Calculated properties

*HCO → *CO + *H on the Hf/N-terminated HfN(100) facet by r2SCAN+rVV10//rev-vdW-DF2 (remark: the same calculation in rev-vdW-DF2 missed its lab check; no saddle was found on the path) => E_max(proposed path) − E(adsorbed reactant) 0.88 eV
bare hexagonal La2O3(0001) surface, surface O atom (bonded to 4 La; 1.0 Å below the adsorbate-free surface's top heavy atom) beside reacted Si2H6 (split into SiH3 (on O) and SiH3 (on La)), surface coverage 0.83 nm⁻² by HSE06 ΔSCF on r2SCAN+rVV10 geometries (remark: its lab check passed, but had no case like this; other products may be lower; a little less sure, as it converged slowly) => O 1s BE (vs. E_vac of the adsorbate-free surface, one-point calibration to experiment) 532.91 eV
aqueous-phase scission of the silicon–oxygen bond in Si(OSiH3)(OH)2-OSiH3 (a molecular model for SiO2) by the HF2⁻ ion, microsolvated by 6 extra waters, 1 mol/L etchant, associative route by ωB97M-V/SMD//B3LYP-D4 (remark: this method missed its lab check) => Gibbs energy of activation at 25 °C taken as the largest increase from the reactants or any preceding minimum 43.6 kJ/mol, log10 k (Eyring, per bond, k in s⁻¹, 25 °C, 1 M etchant) 5.2, log_10 of the second-order transition-state theory rate constant per bond in M⁻¹ s⁻¹ (25 °C, dilute limit) 5.2
bare Ge(100) surface with buckled (asymmetric) dimers ordered p(2×2), reaction Sn(NMe2)4 → Sn(NMe2)3* + NMe2* (dissociative adsorption), 1.28 nm² surface cell by HSE06-D3(BJ)//r2SCAN+rVV10 (remark: not checked against measurements) => reaction energy ΔE, separated reactants → product -3.92 eV, ΔE_rxn from the separated reactants to the product, at the most favourable site found -4.27 eV
O_i in a-In-Ga-Zn-O (In:Ga:Zn = 1:2:1), site whose relaxed q = 0 state is a peroxy group, bonds in Å: first O to Ga 1.87 and Zn 2.22, second O to Zn 1.96 and In 2.15 by r2SCAN (remark: a learned potential made the glass; not checked against measurements, and a related check on crystals missed; one site in one model; includes a lasting rearrangement of the glass) => (−2/0) defect level above the top of the valence band 0.72 eV
amorphous In-Zn oxide (In:Zn = 1:3), Zn atom (neighbours O at 1.96, 1.96, 1.97 and 2.04 Å; nearest metal Zn at 3.00 Å), defect-free, quenched sample 6 by HSE06 ΔSCF on r2SCAN geometries (remark: not checked against measurements; a learned potential made the glass) => ΔBE(Zn 2p) relative to the Zn mean in the defect-free film -0.19 eV
hexagonal gallium nitride, ruthenium dopant on a gallium site, charge +2, spin 1/2, about Cs symmetry, nucleus: N with 1 Ru at 1.93 Å and 3 Ga at 2.02 to 2.03 Å, 1.93 Å from the atom with the most spin by HSE06 => principal component of A(¹⁴N) with the smallest absolute value -2.97 MHz, ¹⁴N A-tensor eigenvalue of intermediate magnitude -4.23 MHz, largest-magnitude principal value of the ¹⁴N hyperfine tensor 8.96 MHz, part of the ¹⁴N hyperfine constant a_iso due to core-electron spin polarization -2.88 MHz
the aqueous cleavage of the Ge-Ge bond of GeH(OH)2-GeH3 (a cluster model of germanium) by HF2⁻ with NH4⁺, 3 further explicit waters, etchant at 1 mol/L, its parts already together, associative path by ωB97M-V/SMD//B3LYP-D4 (remark: this method missed its lab check; ωB97M-V's barriers for Ge and SiGe are far above those from measured etch rates) => Gibbs energy of activation at 25 °C taken as the largest increase from the reactants or any preceding minimum 132.7 kJ/mol, log10 of the per-bond transition state theory rate in s⁻¹ at 25 °C with 1 M preformed etchant complex -10.5
polar Pca2₁ phase of Hf0.5Zr0.5O2 with 12.5 cat.% Al and 6.25 cat.% Mo, zero stress, single Hf13Zr13Al4Mo2O64 SQS, single domain, axis 1 ∥ long axis, axis 3 ∥ P (fluorite reference) by r2SCAN (remark: not checked against measurements) => elastic constant C11 159 GPa, elastic constant C22 345 GPa, elastic constant C33 344 GPa, elastic constant C23 115 GPa, elastic constant C13 31 GPa, elastic constant C12 82 GPa
the gas-phase ligand exchange SiH2(CH3)(N(CH3)2) + BH3 → SiH3N(CH3)2 + BH2CH3 by ωB97X-D3(BJ) => entropy of activation at 298 K with respect to the free reactants (singlet channel, 1 bar standard state) -166.5 J/(mol K), zero-point energy correction to the activation enthalpy from separated reactants (singlet pathway) 16.6 kJ/mol
cubic yttrium oxide, antimony dopant on an yttrium site, Y sublattice position coordinated by 6 O atoms, mean separation 2.28 Å, total spin magnetization 0 μB (charge state -2), 1 μB (charge state -3) by HSE06 (remark: it has rearranged away from the named sites; one charge is never the lowest (negative U); one vibration describes it poorly; such barriers missed their lab check, and real ones can be far lower) => ΔEb for electron capture, q = -2 (classical, from potential energy curves along the configuration coordinate) 0.49 eV
HZO (HfZrO4) in Pc, defect pair of a strontium dopant on a hafnium site and an oxygen vacancy defect, polar orthorhombic phase, Hf and Zr in alternate (001) planes, charge +1, spin 1/2, on the O site with 2 Hf and 1 Zr at a mean 2.11 Å, about C1 symmetry, nucleus: O with 1 Hf at 2.11 Å, 2 Zr at 2.17 to 2.18 Å and 1 Sr at 2.72 Å, 2.67 Å from the atom with the most spin by DD-PBE0 on HSE06 geometries (remark: this charge is never the stable one; the sign means little, as η is near 1) => ¹⁷O quadrupole coupling constant -1.64 MHz
otherwise clean Ge(111)-2×2 with adatoms, reaction I* + H* → HI(g) (recombinative desorption) at an adatom and the nearest rest atom (Ge-I and Sn-H), 1.66 nm² surface cell by r2SCAN+rVV10 (remark: this method missed its lab check on barriers; the saddle may be that of another motion) => forward reaction barrier, Ea,fwd 1.03 eV, reverse activation barrier measured from the adsorbed final state 0.05 eV, overall activation energy, largest rise from any state to a later one, with desorption included 1.33 eV
nickel monoaluminide (NiAl) in Pm-3m, sheared along [1-10] on (110), cell otherwise free to relax by r2SCAN (remark: not checked against measurements; approximate; only a few wavevectors were tested) => critical true stress σc (elastic instability occurs first) 18.7 GPa, critical engineering shear strain γc for the first lattice instability 45.6 %
bare α-Al2O3(1-102), O atom (in C2H3O2; bonded to C, and to Al of the surface; accepting an H bond from O; one of 2 alike) of reacted acetic acid (split into C2H3O2 (on Al) and H (on O)), coverage 0.82 per nm² by r2SCAN on r2SCAN+rVV10 geometries (remark: other products may be lower) => ground-state q_Bader(O) -1.35 e, Bader charge on O in the core-hole state, including the charge of the hole -0.77 e, gain in QTAIM electron population of the adsorbate due to the core hole (exaggerates the charge transfer) 0.13, full span of initial-state O 1s XPS shifts within the set of like atoms (highest − lowest) 0.16 eV
zinc-blende GeSi in F-43m, Na on Ge's site, with the pure elements as reservoirs by HSE06 (remark: not checked against measurements) => defect formation energy E^f for a mid-gap Fermi level 4.31 eV, thermodynamically stable charge state at EF = E_VBM + Eg/2 0.00 e, formation energy in the +1 charge state with the Fermi level at the valence band maximum 4.07 eV, formation energy in the 0 charge state with the Fermi level at the valence band maximum 4.31 eV, formation energy in the -2 charge state with the Fermi level at the valence band maximum 5.59 eV
reaction Al(C2H5)3* → Al(C2H5)2* + C2H5* on Al-terminated γ-TiAl(110) precovered with 7.3 Br per nm², surface cell area 1.37 nm² by RPBE//rev-vdW-DF2 (remark: the layer has a lower arrangement that the search missed; the saddle has no imaginary mode on a rigid slab; the surface itself rearranges; may include a further rebuilding of the surface; the saddle is mainly another motion than the bond's breaking; the clean surface's value is doubtful; it binds differently on the clean surface) => ΔΔE_TS (covered − clean, each vs. gas phase) 0.31 eV
polar orthorhombic hafnium oxide in Pca2_1, defect pair of a fluorine dopant on an oxygen site and a lanthanum dopant on a hafnium site, charge +1, spin 1/2, on the O site with 3 Hf at a mean 2.10 Å, about C1 symmetry, nucleus: F with 2 Hf at 2.11 to 2.18 Å and 1 La at 2.46 Å, part of the defect, 3.41 Å from the atom with the most spin by PBEsol on HSE06 geometries (remark: a lower, rearranged state exists; the electron may be partly the host's own) => integrated spin magnetization in the atom's Voronoi volume 0.000 electrons
α-cristobalite SiO2(101) with 4.9 NH2 per nm², etch step (*O)3Si(NH2) + HF(g) + HF(g) → (*O)2SiF(NH2) + *OH + HF(g) (HF breaking the Si-O back bond, with a second HF as the proton's relay), 1.63 nm² cell by HSE06-D3(BJ)//r2SCAN+rVV10 (remark: not checked against measurements; a better way to the gas may need less; the surface is metastable, as it has a lower form) => energy required to desorb the volatile reaction product 0.59 eV
amorphous 4:2:3 indium-gallium-zinc oxide, O atom (bonded to 4 In; 3.73 Å from the defect) at an O vacancy holding one H (charge -1; as H on metal; the missing O was bonded to 1 In, 1 Ga and 2 Zn; nearest metals Zn at 1.6 Å, Ga at 1.7 Å, Zn at 2.0 Å, In at 2.6 Å and Zn at 3.2 Å) by r2SCAN (remark: such values missed their lab check; a learned potential made the glass; it may ionize in a larger cell; metals trap two of the electrons, and in HSE06 such forms are almost never as stable as charge +1) => ¹⁷O QCC (C_Q) 2.29 MHz, EFG asymmetry parameter η 0.57
second intermediate in the aqueous cleavage of the Sc-O bond of ScF2(H2O)-OSc(OH)2(H2O) (a cluster model of Sc2O3) by F⁻, 3 further explicit waters, etchant at 1 mol/L, a path on which the metal first binds the new group; at this point: with the bond whole and a new group other than water on the metal by B3LYP-D4/C-PCM => Sc–O distance to the leaving group 2.368 Å
monoclinic zirconia in P2_1/c, defect pair of a silicon dopant on a zirconium site and a titanium dopant on a zirconium site, charge +1, spin 1/2, about C1 symmetry, nucleus: O with 3 Zr at 2.03 to 2.21 Å, 2.79 Å from the atom with the most spin by HSE06 (remark: a lower, rearranged state exists) => isotropic hyperfine parameter a for ¹⁷O -4.38 MHz, anisotropic part b of the ¹⁷O hyperfine interaction (A∥ = a_iso + 2b) -4.16 MHz, ¹⁷O quadrupole coupling constant -0.56 MHz, EFG asymmetry parameter η 0.25, integrated spin magnetization in the atom's Voronoi volume 0.023 electrons, Ns↑ − Ns↓ in the atom's PAW sphere 0.001 electrons
conversion of adsorbed Pt(cod) into adsorbed Pt(cyclo[CH2CH2CHCHCH2CHCHCH]) and adsorbed H on Pt(111), cod: 1,5-cyclooctadiene by rev-vdW-DF2 (remark: this method missed its lab check) => activation barrier relative to the adsorbed reactant 1.15 eV
bare Al(111), Ga atom (in C4H10Ga; bonded to 2 C, and to 3 Al of the surface) of reacted GaEt3 (split into C4H10Ga (on Al) and C2H5 (on Al)), coverage 0.91 per nm² by PBEsol ΔSCF on r2SCAN+rVV10 geometries (remark: not checked against measurements; other products may be lower) => ΔBE Ga 2p3/2 + φ (ref. Ga bonded to 3 C in gaseous GaEt3, φ of the adsorbate-free surface) -2.46 eV